When the recoil ejection of Cl from the surface of H-passivated Si0.5Ge0.5(100)-2×1 (one H on every dimer atom) after an uptake of 4.9 HCl/nm² (kick along the outward normal to the Cl atom, which has 1 Cl-Si bond to the surface and is outermost, 1.22 nm² cell at 0 K, one trajectory after a recoil of 4.294 eV, the departing fragment being the kicked atoms with any ligands that hung on them, less any that have broken away) is calculated with r2SCAN molecular dynamics, the kinetic energy of the departing fragment along the normal (at 10.64 fs) is 3.69 eV, the kinetic energy of the departing fragment along the normal (at 23.37 fs) is 2.48 eV, the kinetic energy of the departing fragment along the normal (at 38.77 fs) is 1.23 eV, the kinetic energy of the departing fragment along the normal (at 80.57 fs) is 0.05 eV and the kinetic energy of the departing fragment along the normal (at 131.17 fs) is 0.02 eV.
When the recoil ejection of Zr from the surface of (-111) surface of monoclinic ZrO2, originally clean, then Cl-substituted (O replaced by 2 Cl, 3.0 per nm²) (kick along the outward normal to the Zr atom, which has 4 Zr-O and 2 Zr-Cl bonds to the surface and lies 2.35 Å below the highest atom, 1.33 nm² cell at 0 K, one trajectory after a recoil of 20.5 eV, the departing fragment being the kicked atoms with any ligands that hung on them, less any that have broken away) is calculated with r2SCAN molecular dynamics (remark: may be off, as the trajectory didn't conserve energy well), the kinetic energy of the departing fragment along the normal (at 112.32 fs) is 0.28 eV, the kinetic energy of the departing fragment along the normal (at 172.08 fs) is 0.56 eV, the kinetic energy of the departing fragment along the normal (at 208.84 fs) is 1.16 eV, the kinetic energy of the departing fragment along the normal (at 244.15 fs) is 0.79 eV and the kinetic energy of the departing fragment along the normal (at 285.1 fs) is 0.80 eV.